First-principles data

At the DFT (r2SCAN) level, Co<sub>2</sub>Pt<sub>2</sub>Cu<sub>3</sub> (space group R3m, rhombohedral) shows a density of states within about 0.2 eV of the Fermi level of 0.621 states/eV per atom, a spin polarisation near the Fermi level of -49.24 % and a largest spin moment on one atom of 2.011 μB.